Computed values

Crystal  Symmetry  System  Functional  Remark  Enthalpy of formation [eV per atom]
Sc₃HfZn₄  P4/mmm  -  vdW-DF  -  -0.42
TiAu₂Zn  P4/mmm  -  r2SCAN-L  doubtful: it includes the strain energy of another functional's geometry  -0.31
LaAg₄In  Cmmm  -  PET-OMat-S (machine-learned potential)  -  -0.24
SrMgPt₄Sn₂  R-3m  -  r2SCAN meta-GGA  -  -0.74
Co2Ge  Pnma  spins ferromagnetic  r2SCAN meta-GGA  doubtful  -0.01
In₅AlN₄As₂  P3m1  -  HSE06 hybrid DFT  doubtful: it includes the strain energy of another functional's geometry  -0.02
SnGeSeTe  R-3m  R-3m order with 38% unlike pairs  r2SCAN meta-GGA  -  -0.18
Fe₃CoSi₄  R3  -  r2SCAN meta-GGA  doubtful  -0.35
InGeSb  R3m  -  HSE06 hybrid DFT  doubtful: it includes the strain energy of another functional's geometry  0.11
Ti2CrN  R3m  -  optPBE-vdW  -  -0.77
Ba₂Mg₃Sb₂O₂  I4/mmm  -  GGA-PBEsol  -  -1.59
FeCoGa  P63/mmc  -  HSE06 hybrid DFT  doubtful: it includes the strain energy of another functional's geometry  -0.07
double perovskite strontium copper tellurate  -  -  GGA-PBEsol  -  -1.89
KTi₂NbO₆  C2/m  -  GGA-PBEsol  -  -2.70
C₂₆H₂₆Br₂N₂S₃  P-1  -  OFR2  doubtful: it includes the strain energy of another functional's geometry  -0.04
TiFe5B2  Immm  -  r2SCAN meta-GGA  doubtful  -0.21
InBiSe₂  Cm  -  r2SCAN meta-GGA  -  -0.41
HfTiSSe₃  Pm  -  r2SCAN+D3(BJ)  -  -1.49
Mn₂CrSnS₆  R3  -  GAM  doubtful: it includes the strain energy of another functional's geometry  -0.37
LaPtAl  C2/m  -  MACE-MPA-0 (machine-learned potential)  -  -0.98
LaVS4  I41/a  -  r2SCAN meta-GGA  -  -1.46
Ta₂TiSi₃C₆  P3m1  -  DFT-LDA  doubtful: it includes the strain energy of another functional's geometry  0.01
Ba₂In₂P₂O  I4/mmm  -  MACE-MPA-0 (machine-learned potential)  -  -0.87
C₆H₄FNO  P2₁  -  r2SCAN+D3(BJ)  -  -0.15
As₂Ge₃S₃Te₃  R3m  -  r2SCAN+SOC  doubtful: it includes the strain energy of another functional's geometry  -0.02
Sn₄Pb₂S₃Te₃  Pm  -  r2SCAN meta-GGA  doubtful: it includes the strain energy of another functional's geometry  -0.38
In4GaB2N7  Imm2  -  MACE-MPA-0 (machine-learned potential)  -  -0.03
PbTaO3  Pm-3m  -  GGA-PBEsol  -  -2.09
PtSnMoTe₆  P3m1  -  MACE-MPA-0 (machine-learned potential)  doubtful: it includes the strain energy of another functional's geometry  -0.14
HgZnS₂  R3m  -  PET-OMAD-S (machine-learned potential)  -  -0.47
Sn₄S₆SeTe  P3m1  -  SCAN+rVV10  -  -0.40
CsRbAs₂O₅  P1  -  WC  doubtful: it includes the strain energy of another functional's geometry  -1.58